Compound; Symmetry; Case; Method; Remark; Result
the transition state for diffusion of N into the Ir(111) surface; -; 1.7 N atoms/nm², between its most stable site up to 2.15 Å deep and that 2.15 to 4.3 Å deep; rev-vdW-DF2; -; "maximum relaxation distance of any host atom 0.37 Å; host deformation energy 2.42 eV"
electron-induced dipolar dissociation of gaseous AlH(SiH3) into AlH⁺ and SiH3⁻; -; -; PBE0-D3(BJ)//ωB97X-D3(BJ); not checked against measurements; thermochemical threshold at 0 K 8.49 eV
ordered Mg0.5Zn0.5O; Pmc21; Hf(Zn), atomically ordered alloy; DD-RSH-CAM; this charge state isn't settled; "d_NN(Hf–O) at q = +2 1.96 Å; Hf displacement from the ideal lattice site, charge state +2 0.10 Å"
gas-phase reaction AlH2(MeCp) → AlH + cyclo[C(CH3)CHCH2CHCH]; -; -; rev-vdW-DF2//PBE0-D3(BJ); "the same calculation in ωB97M-V missed its lab check on main-group barriers; the saddle lies below the separated products; a bond opens before this saddle, over an unknown barrier"; activation enthalpy ΔH‡ at 298 K, one step 182.7 kJ mol⁻¹
a-HfO2-coated a-InGaZnO4; -; "In atom (bonded to 5 O at 2.08 to 2.18 Å; 2.6 Å from the defect's centre; 4.5 Å into the amorphous InGaZnO4 from the interface) at an O vacancy (charge 0; 5.2 Å into the amorphous InGaZnO4 from the interface) in a stack"; HSE06 ΔSCF; "atoms' shifts narrowly missed their lab check; one small model of the interface"; In 3d BE shift (reference: mean peak position inside the amorphous InGaZnO4, defect absent) 0.00 eV
polar orthorhombic Hf0.25Zr0.75O2 (S.G. 29, Pca21), 4.69% O site vacancies, uncompensated; -; relaxed lattice parameters and positions (zero stress), one Zr24Hf8O61 SQS, no configurational averaging; r2SCAN+rVV10; -; "V per cation 33.50 Å^3; average anion off-centring along the polar direction, relative to the fluorite sites 0.315 Å"
freestanding ZrO2 membrane with (001) faces and 6 cation layers, derived from the polar oIII polymorph (Pca2_1); -; bulk P ∥ c, 3 H2O/face taken up in a 27 Å² cell, P+ and P− faces as cut; HSE06 on r2SCAN+rVV10 geometries; "not checked against measurements; the film left that phase as it relaxed, and what it became depends on the search; some molecules are loosely bound and turn easily; sensitive to the arrangement of H"; ΔE_vac (P+ surface minus P− surface) 0.85 eV
gas-phase reaction Hf(CH3O)3Cp + Si(OH)(NH2)3 → Hf(OSi(NH2)3)(CH3O)2Cp + CH3OH; -; "second reactant: a molecular model of a silanol on nitride; surface modeled: silicon nitride"; PBE0-D3(BJ)//ωB97X-D3(BJ); "not checked against measurements; the saddle lies below the separated products"; enthalpy of the singlet transition state relative to the separated reactants at 298 K -34.7 kJ mol⁻¹